According to DFT (LDA), orthorhombic InHg$_2$AgSe$_2$S$_2$ (space group Fmm2) (remark: doubtful: it includes the strain energy of another functional's geometry) has an energy relative to the composition-weighted average of AgHg$_2$InS$_4$ and AgHg$_2$InSe$_4$ in their I-42m forms of 3.976 meV/atom.
According to DFT (LDA), monoclinic InHg$_2$AgSeS$_3$ (space group Cm) (remark: doubtful: it includes the strain energy of another functional's geometry) has an energy relative to the composition-weighted average of AgHg$_2$InS$_4$ and AgHg$_2$InSe$_4$ in their I-42m forms of 1.423 meV/atom.